Calculated properties

a calculation of effective masses (r2SCAN on HSE06's structure, without spin-orbit coupling) run on Lu2Cu2HgSe5 (space group R3m) finished: mean hole mass = 0.981 mₑ, density-of-states mass of the electrons = 0.167 mₑ, electron mass in the lightest direction = 0.156 mₑ, electron mass in the heaviest direction = 0.238 mₑ, electrons' distance to the next band at their edge = 0.63 eV, density-of-states mass of the holes = 1.754 mₑ
r2SCAN meta-GGA run on CaVO2F3 (space group Cc) finished: energy of formation = -3.32 eV per atom
r2SCAN+rVV10 run on BaMgPBr (space group P3m1) finished: density = 3.68 g/cm³, energy above competing phases = 176 meV/atom, cohesive energy = 3.76 eV/atom
r2SCAN+rVV10 run on Re2Sb4O13 (space group P21/c) finished: static permittivity = 15.5
phonons alone in r2SCAN, at 300 K run on YThP2 (yttrium thorium phosphide) (space group R-3m) finished: mean free path of electrons at 300 K in r2SCAN = 11.8 nm
r2SCAN meta-GGA run on Ba2Ni3P3H (space group P4/mmm) finished: calculated band gap = 0.00 eV
r2SCAN meta-GGA run on CsAc(CO3)2 (space group R-3m) finished: energy of formation = -2.28 eV per atom
HSE06 hybrid DFT run on NaBa2H2I3 (space group I4/mmm) finished: calculated least direct gap = 3.82 eV
r2SCAN+rVV10, at 0 K, by one route run on Nb10O23I4 (space group Cmm2) finished: spontaneous polarisation = 9.6 μC/cm²
HSE06 hybrid DFT run on Zn2VO3(IO4) (space group Pc) finished: calculated band gap = 4.25 eV
r2SCAN meta-GGA run on NaAu4Al4 (space group I422) finished: highest vibration at Γ, without the longitudinal shift = 388 cm⁻¹, lowest optical vibration = 38 cm⁻¹, frequency of Na in step with its own copies = 82 cm⁻¹
r2SCAN meta-GGA run on Mg3In intermetallic (space group P63/mmc) finished: share of sunlight that a flat surface absorbs = 16 %, plasmonic quality −ε1/ε2 at 300 nm = 4.48, reflectance at 300 nm = 87 %, transmittance of daylight through a film 10 nm thick = 15 %
r2SCAN+rVV10 run on Cd2NbS2 (space group R3m) finished: share of sunlight that a flat surface absorbs = 45 %, plasmonic quality −ε1/ε2 at 633 nm = 0.11, reflectance at 633 nm = 42 %
r2SCAN+rVV10 run on MgBeCl4 (magnesium beryllium chloride) (space group Cmcm) finished: energy of formation = -1.92 eV per atom
r2SCAN meta-GGA run on K5ReO6 (potassium rhenium oxide) (space group C2/m) finished: net moment = 0.00 μB per atom
r2SCAN meta-GGA run on InS (indium monosulfide) (space group Pbca) finished: change of the mean refractive index with pressure = 128.72 10⁻³ per GPa, largest stress-optic coefficient = 76.31 per TPa, largest acousto-optic figure of merit for longitudinal sound = 388.57 10⁻¹⁵ s³/kg, largest Brillouin figure n⁷p²/ρv = 4863.3 10⁻⁹ m² s/kg